Calculated properties

## ordered NaBr₀.₂₅Cl₀.₇₅ (space group Pm3̄m), under biaxial strain of +3% in the (001) plane
r²SCAN+D3(BJ) results
mean atomic volume: 23.6 A^3/atom

## Sn2Ge3Si3 (space group Cm), +2% uniaxial strain along [100]
MACE-MPA-0 (machine-learned potential) results
mean atomic volume: 25.0 A^3/atom

## MoW₆N₇ (space group P6̄m2), under biaxial strain of +1% in the (112̄0) plane
r2SCAN meta-GGA results
mean atomic volume: 10.3 A^3/atom

## Ni₃Pb₂F₁₀ (space group C2/m)
PBE+U results
mean atomic volume: 13.2 A^3/atom